Q: What does HISS give for an indium dopant on a zinc site in ZnNi<sub>4</sub>U [F-43m, cubic] (1 in 4)?
A: The density of states N(E) averaged over approximately E<sub>F</sub> ± 0.4 eV is 0.621 states/eV per atom.